## one He atom on defective freestanding ML 1H-MoS2 (single S vacancy in the top plane)
transition-state theory on RPBE-D3(0) on r²SCAN+rVV10 geometries results
remark: not checked against measurements; rough, by a factor of ten or more; no tunnelling
log10 k (through-sheet barrier-crossing rate k in s⁻¹ per opening, from gas at 1 bar, 25 °C): -84.1
log10 k (through-sheet barrier-crossing rate k in s⁻¹ per opening, from gas at 1 bar, 400 °C): -33.5

## BH3 on hydroxylated monoclinic HfO2(-111) with 2.3 terminal and 2.3 bridging OH per nm², coverage 0.76 per nm², intact
HSE06-D3//r²SCAN+rVV10 results
remark: not checked against measurements; counts from the monomer, though the vapour can be largely dimers
ΔE_ads (negative means binding): -2.11 eV